Relaxed structures from a DFT study of Ga on Si's site at the C core of the 30° Shockley partial in SiC (F-43m)

They can include metastable forms and reference structures, such as a clean host or a free molecule. Learned potentials proposed many of the starting structures, and made any amorphous part.

The defect in the dipole's cell (C288GaSi287, net moment 1 μB), relaxed in r2SCAN:
576
Lattice="16.4965 -15.1155 0.7512 15.6266 15.1155 -0.6638 0 0 12.3218" pbc="T T T"
C 9.607 7.233 -0.278
Si 20.339 5.345 -0.166
C 20.321 7.224 -0.169
Si 11.404 7.854 -0.192
Si 22.092 7.855 -0.223
C 11.425 9.749 -0.169
Si 18.615 2.83 -0.082
C 13.217 4.705 -0.149
C 18.571 4.713 -0.125
Si 15 5.333 -0.125
C 14.986 7.221 -0.133
Si 16.766 7.849 -0.127
C 16.772 9.736 -0.1
Si 13.221 10.37 -0.107
Si 18.549 10.362 -0.116
C 18.57 12.248 -0.062
Si 11.642 0.286 0.023
C 13.27 12.261 -0.035
Si 15.068 12.898 -0.014
Si 9.999 -2.283 0.246
Si 20.633 -2.186 0.176
C 9.967 -0.43 0.179
C 22.52 -5.329 0.314
C 24.322 -2.758 0.332
Si 8.257 -4.83 0.379
Si 24.315 -4.679 0.384
C 8.281 -3.014 0.39
C 6.464 -5.396 0.462
Si 4.705 -2.23 0.564
Si 26.15 -2.173 0.653
C 4.716 -0.329 0.688
C 31.683 -0.322 0.848
Si 3.031 0.326 0.757
Si 29.928 0.317 0.899
C 3.231 2.215 0.918
C 26.305 -0.286 0.956
Si 5.053 2.827 0.981
Si 26.524 2.893 1.138
C 5.095 4.718 1.058
C 26.546 4.763 1.171
Si 6.901 5.327 1.185
Si 8.707 7.875 1.236
C 7.33 -0.528 1.31
C 8.77 2.13 1.301
C 24.752 2.347 1.258
C 10.518 4.695 1.319
Si 22.994 5.385 1.289
C 22.983 7.252 1.3
Si 10.553 2.799 1.371
Si 21.27 2.845 1.401
C 15.9 4.708 1.423
C 21.235 4.727 1.366
Si 12.308 5.329 1.375
Si 17.675 5.337 1.415
C 12.302 7.222 1.361
C 17.656 7.221 1.408
Si 14.091 7.849 1.404
Si 19.431 7.847 1.382
C 14.106 9.74 1.433
C 19.43 9.728 1.405
C 23.088 -0.309 1.489
Si 19.599 0.32 1.547
C 14.173 2.191 1.463
C 19.514 2.205 1.463
Si 15.946 2.823 1.467
Si 15.892 10.368 1.451
C 15.933 12.258 1.514
Si 17.718 12.894 1.506
C 12.517 -0.333 1.608
C 17.844 -0.318 1.578
Si 8.988 0.247 1.578
Si 14.274 0.306 1.572
Si 24.728 0.528 1.592
C 14.402 -12.904 1.695
Si 16.184 -12.272 1.674
C 16.231 -10.382 1.732
Si 18.017 -9.753 1.742
Si 16.221 -4.72 1.735
C 16.174 -2.835 1.683
Si 12.61 -2.218 1.704
Si 17.943 -2.203 1.679
Si 12.691 -9.74 1.781
C 12.692 -7.86 1.799
C 18.032 -7.863 1.763
Si 14.466 -7.234 1.765
Si 19.82 -7.236 1.798
C 14.448 -5.35 1.751
C 19.812 -5.345 1.777
Si 10.894 -4.75 1.824
Si 21.598 -4.709 1.826
C 10.864 -2.876 1.794
C 21.557 -2.821 1.76
Si 23.335 -2.157 1.783
C 23.413 -7.879 1.916
Si 9.138 -7.256 1.903
C 9.128 -5.391 1.92
Si 7.361 -2.331 1.879
C 25.22 -5.328 1.961
Si 5.575 -4.769 2.018
Si 27.027 -4.726 2.11
C 5.586 -2.897 2.053
C 27.067 -2.833 2.188
Si 5.772 0.275 2.152
Si 28.885 -2.217 2.265
C 2.182 -0.326 2.289
Si 0.436 0.316 2.334
C 29.031 -0.323 2.418
Si 27.297 0.323 2.506
C 5.98 2.154 2.51
C 27.379 2.224 2.648
Si 25.662 5.381 2.735
Si 7.812 2.742 2.77
Si 23.89 2.946 2.826
C 7.809 4.663 2.758
C 23.877 4.798 2.818
Si 9.603 5.318 2.833
C 9.607 7.227 2.803
C 22.163 2.225 2.941
C 13.216 4.704 2.933
Si 20.342 5.348 2.914
C 14.986 7.222 2.947
C 20.323 7.229 2.911
Si 11.403 7.853 2.888
Si 22.095 7.864 2.857
C 11.421 9.75 2.912
Si 22.224 0.333 3.039
C 11.476 2.178 2.955
C 16.853 2.197 3.019
Si 13.26 2.815 2.983
Si 18.617 2.831 2.997
C 18.573 4.715 2.955
Si 14.999 5.333 2.956
Si 16.768 7.85 2.954
C 16.777 9.739 2.98
Si 13.217 10.37 2.975
Si 18.558 10.365 2.963
C 13.26 12.262 3.049
C 18.598 12.257 3.016
C 15.19 -0.323 3.118
C 20.486 -0.309 3.115
Si 11.577 0.296 3.123
Si 16.944 0.311 3.102
Si 15.057 12.896 3.069
C 17.057 -12.904 3.205
Si 18.852 -12.272 3.217
C 13.515 -2.845 3.242
C 18.855 -2.831 3.244
Si 15.274 -2.208 3.211
C 9.781 -0.352 3.216
Si 13.529 -12.267 3.254
C 13.568 -10.379 3.305
C 18.903 -10.381 3.284
Si 15.347 -9.75 3.282
Si 20.699 -9.759 3.338
C 15.356 -7.863 3.301
Si 17.136 -7.234 3.3
C 11.792 -5.368 3.346
C 17.122 -5.347 3.284
Si 13.556 -4.728 3.293
Si 18.902 -4.718 3.3
Si 9.949 -2.23 3.32
Si 20.629 -2.192 3.261
C 10.034 -7.871 3.416
C 20.72 -7.862 3.352
Si 11.806 -7.243 3.354
Si 22.515 -7.234 3.427
C 22.521 -5.325 3.395
C 24.332 -2.748 3.408
C 6.456 -5.378 3.542
Si 8.222 -4.748 3.465
Si 24.318 -4.676 3.464
C 8.185 -2.834 3.474
Si 4.764 -2.244 3.639
Si 26.18 -2.185 3.731
C 4.931 -0.35 3.738
Si 3.137 0.305 3.82
C 31.653 -0.323 3.937
C 26.42 -0.318 4.049
Si 29.906 0.317 3.992
Si 24.774 0.527 3.957
C 3.256 2.2 3.991
Si 5.068 2.813 4.051
C 5.101 4.712 4.129
Si 26.538 2.9 4.224
C 24.781 2.341 4.344
C 26.552 4.768 4.254
Si 6.904 5.32 4.259
Si 8.707 7.874 4.315
C 8.746 2.126 4.404
C 10.515 4.692 4.403
C 21.233 4.729 4.446
Si 22.993 5.389 4.376
C 12.302 7.221 4.441
C 22.983 7.256 4.38
C 14.181 2.193 4.542
C 19.511 2.206 4.543
Si 10.549 2.794 4.461
Si 15.951 2.824 4.547
Si 21.267 2.847 4.484
C 15.903 4.71 4.503
Si 12.309 5.328 4.457
Si 17.677 5.338 4.495
C 17.657 7.222 4.489
Si 14.092 7.849 4.484
Si 19.432 7.848 4.463
C 14.107 9.739 4.512
C 19.429 9.728 4.489
Si 15.894 10.368 4.529
C 23.196 -0.272 4.595
Si 14.284 0.307 4.634
Si 19.589 0.321 4.636
C 15.936 12.259 4.589
Si 17.723 12.896 4.577
C 12.534 -0.332 4.652
C 17.839 -0.318 4.661
C 14.394 -12.903 4.777
Si 16.178 -12.27 4.756
C 16.228 -10.38 4.813
Si 18.014 -9.749 4.824
C 18.031 -7.859 4.844
Si 14.468 -7.234 4.848
C 14.45 -5.351 4.834
Si 16.222 -4.72 4.817
C 10.862 -2.866 4.837
C 16.175 -2.835 4.765
C 21.573 -2.806 4.84
Si 12.614 -2.217 4.768
Si 17.941 -2.202 4.761
Si 8.927 0.259 4.813
Si 12.695 -9.738 4.864
C 12.696 -7.861 4.882
Si 19.82 -7.232 4.878
C 19.815 -5.339 4.858
Si 10.894 -4.745 4.886
Si 21.604 -4.7 4.906
Si 23.363 -2.139 4.87
C 23.415 -7.883 4.992
Si 9.138 -7.254 4.964
C 9.13 -5.389 4.965
C 25.219 -5.329 5.041
Si 5.574 -4.77 5.109
Si 7.339 -2.299 5.117
Si 27.025 -4.727 5.196
C 5.578 -2.902 5.162
C 27.062 -2.834 5.282
C 2.199 -0.323 5.334
Si 28.878 -2.211 5.354
Si 0.448 0.316 5.391
Si 5.718 0.293 5.38
C 29.006 -0.316 5.523
Si 27.251 0.335 5.607
C 5.953 2.18 5.604
C 7.339 -0.489 5.682
C 27.378 2.228 5.734
C 7.805 4.677 5.838
Si 25.657 5.386 5.815
Si 7.798 2.762 5.862
Si 23.896 2.906 5.895
C 23.881 4.778 5.893
Si 9.603 5.324 5.914
C 9.608 7.232 5.883
Si 22.093 7.86 5.938
C 11.5 2.185 6.032
C 22.16 2.227 6.016
C 13.223 4.711 6.013
C 18.572 4.715 6.036
Si 15.004 5.337 6.036
Si 20.341 5.347 5.995
C 14.988 7.224 6.028
C 20.323 7.226 5.992
Si 11.405 7.854 5.969
Si 16.768 7.85 6.034
C 11.425 9.749 5.992
Si 18.551 10.363 6.044
Si 22.257 0.344 6.102
C 16.854 2.198 6.101
Si 13.272 2.824 6.061
Si 18.617 2.831 6.078
C 16.774 9.737 6.061
Si 13.221 10.37 6.055
C 18.573 12.248 6.098
C 13.27 12.261 6.127
Si 15.069 12.898 6.148
C 9.979 -0.365 6.246
C 15.182 -0.32 6.198
C 20.502 -0.302 6.179
Si 11.672 0.298 6.185
Si 16.939 0.312 6.184
C 17.061 -12.904 6.278
Si 13.528 -12.268 6.34
Si 18.857 -12.273 6.29
C 13.508 -2.841 6.319
C 18.858 -2.829 6.323
Si 15.27 -2.206 6.29
Si 20.633 -2.186 6.336
C 13.569 -10.379 6.388
C 18.905 -10.382 6.358
Si 15.347 -9.75 6.364
Si 20.701 -9.762 6.412
C 15.357 -7.863 6.383
C 20.721 -7.864 6.43
Si 11.802 -7.237 6.432
Si 17.137 -7.234 6.381
C 11.783 -5.36 6.422
C 17.124 -5.346 6.366
Si 13.552 -4.724 6.372
Si 18.904 -4.716 6.381
Si 9.996 -2.254 6.388
C 10.025 -7.856 6.496
Si 22.515 -7.235 6.504
C 22.519 -5.328 6.473
Si 8.257 -4.815 6.536
Si 24.315 -4.678 6.544
C 8.278 -2.993 6.534
C 24.322 -2.758 6.492
C 6.466 -5.391 6.622
Si 4.71 -2.231 6.721
Si 26.15 -2.173 6.814
C 4.738 -0.334 6.835
Si 3.05 0.322 6.914
C 31.685 -0.322 7.012
C 26.304 -0.286 7.117
Si 29.93 0.317 7.062
C 3.235 2.214 7.076
Si 5.056 2.827 7.134
C 5.096 4.721 7.214
Si 26.524 2.893 7.3
C 26.546 4.764 7.333
Si 6.901 5.334 7.338
C 7.376 -0.495 7.422
C 24.752 2.348 7.419
Si 8.708 7.878 7.395
C 8.784 2.151 7.46
Si 10.565 2.812 7.532
C 10.525 4.706 7.48
C 21.236 4.73 7.527
Si 12.314 5.335 7.536
Si 22.995 5.388 7.45
C 12.306 7.227 7.522
C 22.985 7.256 7.461
Si 19.435 7.852 7.543
C 14.183 2.196 7.625
C 19.515 2.206 7.624
Si 15.952 2.826 7.629
Si 21.271 2.846 7.562
C 15.904 4.712 7.584
Si 17.678 5.34 7.576
C 17.66 7.225 7.569
Si 14.094 7.852 7.565
C 14.109 9.743 7.594
C 19.435 9.733 7.566
Si 15.895 10.37 7.612
C 17.845 -0.317 7.739
C 23.088 -0.308 7.65
Si 9.021 0.269 7.703
Si 14.291 0.309 7.728
Si 19.6 0.321 7.709
C 15.938 12.26 7.676
Si 17.726 12.896 7.666
Si 16.185 -12.272 7.836
C 16.175 -2.834 7.845
Si 17.943 -2.202 7.841
C 12.548 -0.328 7.753
Si 24.728 0.529 7.753
C 14.402 -12.904 7.856
C 16.231 -10.382 7.893
Si 18.017 -9.753 7.904
Si 12.692 -9.739 7.943
C 18.032 -7.863 7.925
Si 14.467 -7.233 7.927
C 14.449 -5.349 7.912
C 19.811 -5.344 7.939
Si 16.222 -4.719 7.897
C 10.868 -2.869 7.931
C 21.557 -2.82 7.921
Si 12.618 -2.213 7.857
Si 23.334 -2.157 7.944
C 12.693 -7.86 7.96
Si 19.82 -7.235 7.958
Si 10.896 -4.741 7.974
Si 21.598 -4.709 7.986
Si 7.366 -2.293 8.013
C 23.413 -7.874 8.07
Si 9.137 -7.248 8.063
C 9.128 -5.378 8.078
C 25.221 -5.326 8.121
Si 5.58 -4.76 8.177
C 5.597 -2.887 8.21
Si 27.027 -4.725 8.271
C 27.067 -2.832 8.349
Si 5.81 0.286 8.284
Si 28.885 -2.216 8.426
C 2.195 -0.324 8.449
Si 0.445 0.316 8.495
C 29.031 -0.322 8.58
Si 27.298 0.323 8.667
C 5.986 2.167 8.661
C 27.379 2.224 8.809
Si 7.814 2.778 8.917
C 7.806 4.691 8.904
Si 25.662 5.384 8.895
Si 23.89 2.948 8.987
C 23.877 4.8 8.978
Si 9.604 5.33 8.99
C 9.609 7.236 8.962
Si 11.405 7.858 9.049
Si 22.097 7.869 9.018
C 11.484 2.186 9.113
C 22.163 2.225 9.102
Si 13.265 2.82 9.143
C 13.22 4.709 9.094
C 18.574 4.717 9.116
Si 15.003 5.337 9.117
Si 20.343 5.35 9.075
C 14.989 7.225 9.108
C 20.326 7.233 9.072
Si 16.771 7.853 9.114
C 16.782 9.742 9.141
C 11.423 9.753 9.073
Si 13.218 10.372 9.136
Si 18.563 10.37 9.124
Si 22.223 0.333 9.201
C 16.855 2.198 9.181
Si 18.618 2.832 9.159
C 13.262 12.264 9.21
C 18.61 12.263 9.178
Si 15.06 12.898 9.23
C 9.867 -0.368 9.262
C 15.191 -0.321 9.282
C 20.486 -0.308 9.277
Si 11.607 0.298 9.255
Si 16.944 0.312 9.266
C 17.06 -12.904 9.365
Si 13.529 -12.267 9.416
Si 18.855 -12.272 9.375
C 18.905 -10.382 9.444
Si 15.347 -9.75 9.443
C 17.122 -5.346 9.446
C 13.514 -2.842 9.402
C 18.855 -2.831 9.406
Si 15.273 -2.206 9.372
Si 20.629 -2.192 9.422
C 13.568 -10.378 9.467
Si 20.701 -9.758 9.496
C 15.356 -7.862 9.463
C 20.721 -7.861 9.512
Si 11.805 -7.238 9.512
Si 17.136 -7.234 9.461
C 11.79 -5.362 9.502
Si 13.555 -4.725 9.453
Si 18.902 -4.718 9.462
Si 9.967 -2.214 9.459
C 10.034 -7.867 9.575
Si 22.516 -7.233 9.586
C 22.522 -5.325 9.555
Si 8.225 -4.731 9.623
Si 24.319 -4.674 9.624
C 8.192 -2.8 9.628
C 24.332 -2.747 9.569
C 6.461 -5.369 9.703
Si 4.78 -2.235 9.796
Si 26.18 -2.185 9.892
C 4.968 -0.341 9.896
Si 3.151 0.308 9.978
C 31.656 -0.322 10.096
Si 24.774 0.527 10.118
C 26.42 -0.317 10.209
Si 29.907 0.317 10.151
C 3.261 2.202 10.151
Si 5.072 2.819 10.204
C 5.104 4.715 10.289
Si 26.538 2.901 10.385
C 26.551 4.769 10.414
Si 6.906 5.328 10.417
C 8.713 2.23 10.524
C 24.781 2.341 10.504
Si 22.993 5.39 10.537
C 22.983 7.257 10.541
Si 8.708 7.878 10.476
Si 10.538 2.804 10.608
Si 21.267 2.847 10.645
C 10.517 4.703 10.561
C 21.233 4.73 10.607
Si 12.309 5.332 10.616
C 12.303 7.225 10.602
Si 19.434 7.849 10.625
Si 14.093 7.85 10.645
C 14.178 2.193 10.703
C 19.511 2.206 10.705
Si 15.95 2.824 10.708
C 15.903 4.71 10.665
Si 17.677 5.339 10.657
C 17.659 7.224 10.65
C 14.109 9.741 10.672
C 19.433 9.732 10.651
Si 15.895 10.369 10.69
C 15.939 12.26 10.749
Si 17.725 12.897 10.737
C 12.526 -0.332 10.816
C 17.837 -0.318 10.824
C 23.197 -0.272 10.756
Si 14.279 0.307 10.798
Si 19.588 0.321 10.799
C 14.395 -12.903 10.937
Si 16.18 -12.27 10.916
C 16.173 -2.835 10.928
Si 12.611 -2.216 10.93
Si 17.94 -2.202 10.923
Ga 8.967 0.279 10.901
C 16.229 -10.38 10.974
Si 12.695 -9.736 11.024
Si 18.016 -9.75 10.984
C 12.694 -7.857 11.042
C 18.033 -7.86 11.005
Si 14.467 -7.232 11.008
Si 19.821 -7.232 11.039
C 14.448 -5.348 10.995
C 19.816 -5.34 11.019
Si 10.893 -4.741 11.044
Si 16.221 -4.719 10.979
C 10.859 -2.863 10.994
C 21.574 -2.807 11.001
Si 23.364 -2.139 11.032
Si 9.138 -7.252 11.123
C 9.128 -5.385 11.123
Si 21.605 -4.701 11.067
C 23.415 -7.878 11.152
C 25.219 -5.326 11.203
Si 5.58 -4.769 11.272
C 5.586 -2.892 11.327
Si 7.365 -2.31 11.295
Si 27.025 -4.726 11.357
C 27.062 -2.833 11.443
Si 28.878 -2.21 11.514
C 2.202 -0.321 11.49
Si 0.448 0.316 11.548
Si 5.696 0.321 11.56
C 29.007 -0.316 11.682
Si 27.251 0.336 11.767
C 5.95 2.192 11.767
C 27.378 2.229 11.895
C 7.228 -0.553 12.047
Si 7.792 2.773 12.011
C 7.799 4.688 12.006
Si 25.657 5.385 11.975
Si 23.896 2.906 12.056
C 23.88 4.777 12.053
Si 9.6 5.325 12.074
C 11.479 2.174 12.188
C 22.16 2.226 12.177
Si 13.259 2.817 12.219
C 20.503 -0.303 12.34
Si 16.933 0.31 12.347
Si 22.257 0.344 12.263
C 16.851 2.196 12.262
C 17.062 -12.904 12.439
C 15.172 -0.321 12.364
Si 13.528 -12.267 12.5
Si 18.858 -12.272 12.45
C 13.569 -10.378 12.548
C 18.907 -10.382 12.519
Si 15.347 -9.75 12.524
C 15.357 -7.862 12.543
Si 17.137 -7.234 12.542
C 17.123 -5.346 12.526
Si 13.549 -4.723 12.534
Si 18.904 -4.717 12.542
C 13.502 -2.84 12.484
C 18.858 -2.829 12.484
Si 15.265 -2.206 12.453
Si 20.703 -9.764 12.574
C 20.722 -7.866 12.592
Si 11.8 -7.235 12.593
C 11.779 -5.356 12.585
C 10.025 -7.857 12.655
Si 22.516 -7.237 12.667
